Simulation summary

hexagonal AlB2 (P6/mmm) by MS0 -> D(E) averaged from about 0.4 eV below to about 0.4 eV above EF 0.104 states/eV per atom
tetragonal Al2BeTe4 (I-4), neutral vacancy on the Be sublattice, 35-site supercell, all Δμ = 0 relative to the elemental phases by r2SCAN+D3(BJ) -> formation energy E_f 2.06 eV
ZnCN2 (R-3m), (10-10) surface, 9.3 Å film by PBEsol -> E_vac − E_VBM 5.02 eV
SrCuZnGe2 (P4/nmm), (100) surface, 6.4 Å film by HSE06 -> E_vac − EF 3.89 eV
monoclinic ordered In0.4Ga0.6P0.4Sb0.6 (Cm) by r2SCAN+D3(BJ)-ATM -> conduction-band effective mass 0.04 m_0
SrAuP (P-6m2), (11-20) surface, 8.5 Å film by MS1 -> computed lowest direct bandgap 0.320 eV
rhombohedral ScYCSe (11-20) (R3m), d_slab = 5.4 Å by EV93 -> conduction band minimum below the vacuum level 2.57 eV
monoclinic InNaSi2O6 (C2/c), Si-site Al, 1 in every 8 substituted by HSE12s -> computed width of the largest electronic gap close to EF 3.029 eV, computed gap between the highest occupied and lowest unoccupied levels 2.809 eV, net spin magnetic moment per cell 1 μB, largest on-site spin moment 0.797 μB
V5Cr4 (I4/mmm) by LDA -> D(E) averaged from about 0.2 eV below to about 0.2 eV above EF 0.960 states/eV per atom
Y3ZnGa2 (P4/mmm) by SevenNet-l3i5 (machine-learned potential) -> polycrystalline shear modulus in the Voigt-Reuss-Hill approximation 17.82 GPa, VRH Young's modulus 48.91 GPa, C11 77.54 GPa, C12 56.88 GPa, C13 56.50 GPa, C33 78.93 GPa
tetragonal SnInHf4 (P4/mcc), Hf-site Ta, 1 in every 16 substituted by SOGGA11 (remark: doubtful: it includes the strain energy of another functional's geometry) -> energy of substitution 0.67 eV
tetragonal Al5Co4Fe (P4/mmm), neutral vacancy on the Co sublattice (site 1 of 2), 40-site supercell, all Δμ = 0 relative to the elemental phases by PBEsol -> formation energy E_f 1.45 eV
tetragonal SnNbTi2 (P4_2/mmc), Sn-site As, 1 in every 8 substituted by PET-OMat-S (machine-learned potential) -> energy of substitution -0.65 eV
rhombohedral Sn2VSe6 (R-3) by rev-vdW-DF2 (remark: doubtful: the cells may differ in a second way, such as a distortion that only some of them made, so their differences needn't come from the stated change) -> D(E) averaged from about 0.2 eV below to about 0.2 eV above EF 0.542 states/eV per atom
orthorhombic NiCo2Rb2S4 (Fmmm) by HSE12s -> conduction-band effective mass 0.83 m_0
rhombohedral HfLa2MgO6 (11-20) (R-3), d_slab = 5.7 Å by PBEsol -> E_vac − E_VBM 5.56 eV